{"formula": "rock salt Al0.67Sc0.33N with Zn on 4.17% of the cation sites and Ti on 4.17% of the cation sites", "case": "stress-free, one quasi-random Al28Sc16Ti2Zn2N48 cell", "xc": "HSE06 on r2SCAN+rVV10 geometries", "remark": "this method missed its lab check", "calculated band gap (counting any defect levels) [eV]": 2.2}
{"formula": "antipolar orthorhombic (Pbca) Hf0.5Zr0.5O2 with Pb on 6.25% of the cation sites and compensating vacancies on 3.12% of the O sites", "case": "stress-free, one quasi-random Hf15Zr15Pb2O62 cell", "xc": "HSE06 on r2SCAN+rVV10 geometries", "remark": "not checked against measurements", "calculated band gap (counting any defect levels) [eV]": 4.1}